DFT results

At the r²SCAN with HSE06 band edges level, In on the Si site in 4H-silicon carbide (Wyckoff position 2b, coordinated by 4 C at an average distance of 1.89 Å, chemical potentials referenced to the elemental phases (Δμ<sub>i</sub> = 0)) (remark: a lower state may be missing; not checked against measurements) shows a defect formation energy E^f for a mid-gap Fermi level of 3.73 eV and a stable charge state q at midgap E<sub>F</sub> of -1 e. At the r²SCAN+rVV10 with HSE06 band edges level, F at an interstitial site in 2H-molybdenum disulfide (P6<sub>3</sub>/mmc) (Δμ<sub>i</sub> = 0 for all elements, relative to the elemental phases) (remark: a lower state may be missing; not checked against measurements) shows a defect formation energy E^f for a mid-gap Fermi level of -0.88 eV and a stable charge state q at midgap E<sub>F</sub> of -1 e. According to rev-vdW-DF2 with HSE06 band edges, interstitial As in diamond-cubic Ge (Fd-3m) (with the pure elements as reservoirs) (remark: an unsure finite-size correction; a lower state may be missing; not checked against measurements) has a defect formation energy E^f for a mid-gap Fermi level of 3.39 eV and a stable charge state q at midgap E<sub>F</sub> of 1 e. According to r²SCAN with HSE06 band edges, Mg on the Al site in CuAu-ordered GaAlAs<sub>2</sub> (ordered structure, atoms exchanged with the bulk elements) (remark: not checked against measurements) has a defect formation energy E^f for a mid-gap Fermi level of 0.29 eV and a stable charge state q at midgap E<sub>F</sub> of -1 e. According to DFT-HSE06, Y on the Al site in monoclinic Al<sub>7</sub>BN<sub>8</sub> (Cm) (ordered alloy, Wyckoff position 4b coordinated by 4 N atoms at 1.90 Å on average, using elemental reservoirs) (remark: a hybrid suits this metal reservoir poorly; not checked against measurements) has a defect formation energy E^f for a mid-gap Fermi level of 1.35 eV, a stable charge state q at midgap E<sub>F</sub> of 0.00 e, a formation energy at the VBM for charge state +3 of -1.62 eV, a formation energy at the VBM for charge state +2 of -1.08 eV, a formation energy at the VBM for charge state 0 of 1.35 eV and a formation energy at the VBM for charge state -2 of 10.29 eV. According to DFT-HSE06, Si at an interstitial site in rutile magnesium fluoride (Δμ<sub>i</sub> = 0 for all elements, relative to the elemental phases) (remark: a lower state may be missing; not checked against measurements) has a defect formation energy E^f for a mid-gap Fermi level of 3.99 eV, a stable charge state q at midgap E<sub>F</sub> of 2 e, a formation energy at the VBM for charge state +4 of -14.56 eV, a formation energy at the VBM for charge state +2 of -5.47 eV, a formation energy at the VBM for charge state +1 of 1.12 eV and a formation energy at the VBM for charge state 0 of 8.06 eV. At the r²SCAN with HSE06 band edges level, substitutional Ta in diamond cubic silicon (Fd-3m) (Δμ<sub>i</sub> = 0 for all elements, relative to the elemental phases) (remark: not checked against measurements) shows a defect formation energy E^f for a mid-gap Fermi level of 3.47 eV and a stable charge state q at midgap E<sub>F</sub> of 0.00 e. According to rev-vdW-DF2 with HSE06 band edges, Cr on Al's site in AlSb (F-43m) (with the pure elements as reservoirs) (remark: not checked against measurements) has a defect formation energy E^f for a mid-gap Fermi level of 2.16 eV and a stable charge state q at midgap E<sub>F</sub> of 0.00 e. At the rev-vdW-DF2 with HSE06 band edges level, Si at an interstitial site in cristobalite-like germanium diselenide (I-42d) (Δμ<sub>i</sub> = 0 for all elements, relative to the elemental phases) (remark: a lower state may be missing; not checked against measurements) shows a defect formation energy E^f for a mid-gap Fermi level of 1.44 eV and a stable charge state q at midgap E<sub>F</sub> of 0.00 e. According to r²SCAN with HSE06 band edges, Si on the Zr site in triclinic HZO (HfZrO<sub>4</sub>) (P-1) (ordered structure, atoms exchanged with the bulk elements) (remark: not checked against measurements) has a defect formation energy E^f for a mid-gap Fermi level of 4.72 eV and a stable charge state q at midgap E<sub>F</sub> of 0.00 e. At the rev-vdW-DF2 with HSE06 band edges level, Sb on the B site in h-boron nitride (Δμ<sub>i</sub> = 0 for all elements, relative to the elemental phases) (remark: not converged with the cell's size; not checked against measurements) shows a defect formation energy E^f for a mid-gap Fermi level of 6.51 eV and a stable charge state q at midgap E<sub>F</sub> of 0.00 e. According to rev-vdW-DF2 with HSE06 band edges, Ge on the In site in indium antimonide-I (Δμ<sub>i</sub> = 0 for all elements, relative to the elemental phases) (remark: an unsure finite-size correction; not checked against measurements) has a defect formation energy E^f for a mid-gap Fermi level of 0.45 eV and a stable charge state q at midgap E<sub>F</sub> of 1 e. At the rev-vdW-DF2 with HSE06 band edges level, Si on the Y site in cubic yttrium oxide (Wyckoff position 24d, 6 O neighbors, mean distance 2.28 Å, chemical potentials referenced to the elemental phases (Δμ<sub>i</sub> = 0)) (remark: not checked against measurements) shows a defect formation energy E^f for a mid-gap Fermi level of 3.56 eV and a stable charge state q at midgap E<sub>F</sub> of 1 e. At the r²SCAN+rVV10 with HSE06 band edges level, F on the Sb site in zinc-blende gallium antimonide (Δμ<sub>i</sub> = 0 for all elements, relative to the elemental phases) (remark: an unsure finite-size correction; not checked against measurements) shows a defect formation energy E^f for a mid-gap Fermi level of -1.01 eV and a stable charge state q at midgap E<sub>F</sub> of -2 e. According to DFT-HSE06, Ir on Al's site in InAl7N8 (Cm) (an ordered alloy, on the 4b site with 4 N neighbours at a mean 1.90 Å, with the pure elements as reservoirs) (remark: a hybrid suits this metal reservoir poorly; not checked against measurements) has a defect formation energy E^f for a mid-gap Fermi level of 7.13 eV, a stable charge state q at midgap E<sub>F</sub> of 0.00 e, a formation energy at the VBM for charge state +2 of 3.75 eV, a formation energy at the VBM for charge state +1 of 5.05 eV, a formation energy at the VBM for charge state 0 of 7.13 eV and a formation energy at the VBM for charge state -1 of 10.20 eV. According to DFT-HSE06, Sb on Se's site in Zn4SeS3 (P-43m) (an ordered alloy, with the pure elements as reservoirs) (remark: not checked against measurements) has a defect formation energy E^f for a mid-gap Fermi level of 3.17 eV, a stable charge state q at midgap E<sub>F</sub> of -1 e, a formation energy at the VBM for charge state +1 of 2.68 eV, a formation energy at the VBM for charge state 0 of 3.35 eV and a formation energy at the VBM for charge state -1 of 4.68 eV. According to r²SCAN with HSE06 band edges, Ti at an interstitial site in tetragonal hafnium oxide (HfO<sub>2</sub>) (P4<sub>2</sub>/nmc) (Δμ<sub>i</sub> = 0 for all elements, relative to the elemental phases) (remark: a lower state may be missing; not checked against measurements) has a defect formation energy E^f for a mid-gap Fermi level of -0.15 eV and a stable charge state q at midgap E<sub>F</sub> of 4 e. At the rev-vdW-DF2 with HSE06 band edges level, Zr on the W site in monoclinic tungsten trioxide (WO<sub>3</sub>) (P2<sub>1</sub>/c) (Δμ<sub>i</sub> = 0 for all elements, relative to the elemental phases) (remark: not checked against measurements) shows a defect formation energy E^f for a mid-gap Fermi level of -0.09 eV and a stable charge state q at midgap E<sub>F</sub> of -2 e. According to DFT-HSE06, interstitial F in tetragonal PbTiO3 (P4mm) (with the pure elements as reservoirs) (remark: a lower state may be missing; not checked against measurements) has a defect formation energy E^f for a mid-gap Fermi level of -0.75 eV, a stable charge state q at midgap E<sub>F</sub> of -1 e and a formation energy at the VBM for charge state -1 of 0.82 eV. According to rev-vdW-DF2 with HSE06 band edges, Zn on the Al site in monoclinic GaAl<sub>7</sub>N<sub>8</sub> (Cm) (ordered alloy, Wyckoff position 2a, coordinated by 4 N at an average distance of 1.90 Å, chemical potentials referenced to the elemental phases) (remark: not checked against measurements) has a defect formation energy E^f for a mid-gap Fermi level of 3.28 eV and a stable charge state q at midgap E<sub>F</sub> of -1 e. At the r²SCAN with HSE06 band edges level, Ni on Sn's site in rutile SnO2 (P42/mnm) (with the pure elements as reservoirs) (remark: not checked against measurements) shows a defect formation energy E^f for a mid-gap Fermi level of 4.28 eV and a stable charge state q at midgap E<sub>F</sub> of 0.00 e. According to r²SCAN with HSE06 band edges, Fe on the Si site in zinc-blende GeSi (Δμ<sub>i</sub> = 0 for all elements, relative to the elemental phases) (remark: not checked against measurements) has a defect formation energy E^f for a mid-gap Fermi level of 2.15 eV and a stable charge state q at midgap E<sub>F</sub> of 0.00 e. According to r²SCAN with HSE06 band edges, vanadium on the Si site in beta-silicon nitride (P6<sub>3</sub>/m) (Δμ<sub>i</sub> = 0 for all elements, relative to the elemental phases) (remark: not checked against measurements) has a defect formation energy E^f for a mid-gap Fermi level of 1.63 eV and a stable charge state q at midgap E<sub>F</sub> of 0.00 e. At the DFT-HSE06 level, Hf on the In site in cubic In<sub>3</sub>AlAs<sub>4</sub> (P-43m) (ordered structure, atoms exchanged with the bulk elements) (remark: a hybrid suits this metal reservoir poorly; not checked against measurements) shows a defect formation energy E^f for a mid-gap Fermi level of -0.26 eV, a stable charge state q at midgap E<sub>F</sub> of 1 e and a formation energy at the VBM for charge state +1 of -0.78 eV.